formula	system	method	remark	log₁₀ of the uptake selectivity ratio, TiN(100) over Si3N4, at 250 °C	log₁₀ of the uptake selectivity ratio, TiN(100) over Si3N4, at 350 °C
clean TiN(100) slab versus an a-Si3N4 slab with mixed termination (4.3 NH2 + 4.3 NH per nm²)	initial uptake of tricarbonyl(2,3-dimethylbutadiene)ruthenium after the inhibitor trimethoxy(propyl)silane (100 Pa; a full layer wherever it stays), 10 Pa precursor partial pressure	transition-state theory on r2SCAN+rVV10 (no better than guessing on published processes)	this method missed its lab check on sticking probabilities; first steps on ideal surfaces, not a film's selectivity; one patch of a glass that a learned potential made; the slab has a lower form; this approach missed its lab check on selectivity	14.6	12.9